Simulation summary

perovskite compound BaTiO₃, (111) film clamped to the lattice of SrRuO3, space group R3m, pseudocubic axes a ≤ b ≤ c by PBEsol (remark: the same calculation in r2SCAN+rVV10 missed its lab check; the cell is polar, so this may be a frozen ferroelectric's response; r2SCAN+rVV10 missed a lab check of how strain shifts anatase's soft mode) → relative contribution of the soft mode to the lattice dielectric constant along a 0.70, fractional soft-mode contribution to ε_ion along b 0.70
hexagonal La2O3 (space group P-3m1), F on O's site next to Ge on La's site, charge -1, spin 1/2, on the O site with 4 La at a mean 2.39 Å, about C1 symmetry, nucleus: O with 1 Ge at 1.99 Å and 5 La at 2.63 to 2.96 Å, 1.99 Å from the atom with the most spin by PBEsol on HSE06 geometries (remark: this charge is never the stable one) → a_iso(¹⁷O) -0.63 MHz, anisotropic ¹⁷O hyperfine coupling constant b (A∥ = a + 2b) -6.10 MHz, ¹⁷O C_Q -3.02 MHz, net spin within the atom's Voronoi cell 0.054 electrons
low-cristobalite SiO₂(101) (single-silanol coverage: 4.9 nm⁻²), band of the torsion of NH2 bonded to Mo (mixed with the skeletal bend at Mo bonded to two Cl, N and two O; wag of NH2 bonded to Mo; one mode per cell) at the reacting site after the step O-MoOCl3* + NH3 → O-MoOCl2(NH2)* + HCl (earlier: MoOCl4 binds at O-H and loses Cl as HCl), 1.6 nm² cell by rev-vdW-DF2 (remark: such values missed their lab check in r2SCAN+rVV10; the product may have lower forms; less sure, as it couples to atoms that were held) → ν̃_harm 423 cm^-1
amorphous multicomponent oxide with In, Ga and Zn cations in a mole ratio of 3:2:1, In atom (bonded to 5 O; 3.47 Å from the defect) at interstitial H (charge -1; as H on metal; nearest metals In at 1.8 Å, Ga at 2.5 Å, Zn at 2.7 Å, In at 3.0 Å and Ga at 3.1 Å) by r²SCAN (remark: such values missed their lab check, which had only other elements; a learned potential made the glass; usually not the lowest form at this charge) → ¹¹⁵In quadrupolar coupling constant C_Q 260 MHz, EFG tensor asymmetry 0.48
Cu (copper) (space group Fm3̄m, cubic), ordered substitutional alloy with Ti occupying 1/16 of the Cu sites, neutral Cu15Ti cell of symmetry Im-3m, in tension along [110], other stresses relaxed by r²SCAN → Cauchy stress at 1% tensile strain 1.24 GPa, Cauchy stress at 2.5% tensile strain 2.75 GPa, Cauchy stress at 5% tensile strain 4.25 GPa, Cauchy stress at 6.2% tensile strain 4.46 GPa, Cauchy stress at 7.5% tensile strain 4.37 GPa, Cauchy stress at 10% tensile strain 2.87 GPa
V_Si near the SiO₂/Si₀.₅Ge₀.₅(001) interface (Si₀.₅Ge₀.₅ pseudomorphic to Si), 7.9 Å into the Si0.5Ge0.5 from interface 1, at a site bonded to 2 Ge + 2 Si by HSE06 (remark: one site in one model; one charge is only metastable; the defect moves or rebonds away from this site; this method missed its lab check; includes rebonding) → Franck–Condon (vertical) charge transition level, -2 → -3, above the Si₀.₅Ge₀.₅ valence band edge 1.18 eV, reorganisation energy released in charge state -3 after vertical charge transition from -2 0.15 eV, Franck–Condon (vertical) charge transition level, -3 → -2, above the Si₀.₅Ge₀.₅ valence band edge 0.93 eV, reorganisation energy released in charge state -2 after vertical charge transition from -3 0.10 eV, configuration coordinate displacement ΔQ for the -2/-3 transition 9.5 amu^½ Å
oxygen vacancy (V_O) in amorphous indium magnesium zinc oxide with In:Mg:Zn = 3:1:2, mean over sites, Fermi level at the conduction band minimum, against ½O2 by r²SCAN (remark: a learned potential made the glass; not checked against measurements; some of its traps are shallow in r2SCAN, and may ionise in a larger cell) → energy required to form the defect in charge state 0 3.44 eV
Al₃Ru₂ (space group I4/mmm, tetragonal), Ni diffusing by the vacancy mechanism, on Ru's site, paired with a vacancy of Ru by r²SCAN (remark: not checked against measurements; an upper bound; activation energies built on it missed their lab check) → E_m in the (001) plane 3.33 eV, upper bound on the migration barrier for three-dimensional diffusion 6.19 eV, maximum saddle-point energy of the dopant-moving jumps, with the lowest dopant–vacancy pair as zero 2.66 eV
hydroxylated anatase TiO2(001), with 4.7 terminal OH per nm², C atom (in C2H3O2; bonded to 3 H and C) of the adsorbed product of the step OH* + AcOH → OAc* + H2O, coverage 0.78 per nm² by r2SCAN ΔSCF on r2SCAN+rVV10 geometries (remark: not checked against measurements; the real surface's full reconstruction is left out; the product may have lower forms) → C 1s XPS chemical shift referenced to the C atom bonded to C and 3 H in the free AcOH molecule -1.08 eV, initial-state C 1s CLS vs. C with 3 H and one C as nearest neighbors in AcOH vapor 0.31 eV, relaxation contribution to the C 1s chemical shift, referenced to carbon bonded to 3 H and one C in the free AcOH molecule -1.39 eV
quartz-type germanium dioxide, Y_Ge-Al_Ge associate, charge -1, spin 1/2, about C1 symmetry, nucleus: Ge with 4 O at 1.71 to 1.75 Å, 3.58 Å from the atom with the most spin by PBEsol on HSE06 geometries → ⁷³Ge quadrupolar coupling constant 20.0 MHz, net spin within the atom's Voronoi cell 0.000 electrons
CH₃CH₂I* dissociation to CH₃CHI* + H* on CH₂CHCH₂/Ir(111) with 2.9 CH₂CHCH₂ species/nm², 1.03 nm² cell by r2SCAN+rVV10//rev-vdW-DF2 (remark: not checked against measurements) → reaction energy with each species adsorbed separately -0.30 eV
Ta (tantalum) (space group Im3̄m, cubic), Fe dissolved by RPBE on r2SCAN geometries (remark: the same calculation in r2SCAN missed its lab check on differences between solutes) → activation energy for vacancy-mediated diffusion at equilibrium, referenced to the most stable site 3.97 eV
Mg-doped wurtzite ZnS with Mg on 50% of cation sites, stress-free, one quasi-random Zn24Mg24S48 cell, uniform polarization reversal through the layered hexagonal structure by LDA (remark: the same calculation in r2SCAN+rVV10 missed its lab check; real films switch at far lower fields) → intrinsic coercive field from max. dE/dP along the path, forward switching 24.8 MV/cm, intrinsic coercive field for backward switching, from the steepest slope of the energy path 24.7 MV/cm
clean AlN(101̄0) surface, C atom (bonded to 2 H and C, and to Al of the surface) of intact adsorbed AlEt3, coverage 1.08 per nm² by r2SCAN ΔSCF on r2SCAN+rVV10 geometries (remark: its lab check passed, but had no case like this; partly dissociated, with a bond stretched by over 18%; at best metastable, as a reacted form is lower) → E_B(C 1s) (adsorbate-free surface E_vac = 0, calibrated to one experimental line) 289.24 eV
zinc blende SiGe (space group F4̄3m, cubic), Pd_Si, an ordered alloy, charge +1, spin 1/2, about C3v symmetry, nucleus: Si with 4 Ge at 2.40 Å, 10.02 Å from the atom with the most spin, mean of 3 alike by HSE06 (remark: sensitive to the k-mesh; rough, as it's sensitive to the k-mesh; the isotropic part lacks core polarization) → ²⁹Si principal hyperfine coupling constant (smallest in magnitude) -1.71 MHz, middle principal silicon-29 HFC value by magnitude -1.79 MHz, largest-magnitude principal value of the ²⁹Si hyperfine tensor -5.07 MHz
interfacial diffusion of O at the Cu(111)/β-Si₃N₄(0001) coincidence interface, matched at 9:1 surface cells, rotated by 0°, Si3N4 strained by -0.3% and -0.3% by PBEsol (remark: the same calculation in r2SCAN missed its lab check; an idealized interface) → interstitial O E_m ∥ [1̄01] 2.78 eV, interstitial O E_m ∥ [12̄1] 2.78 eV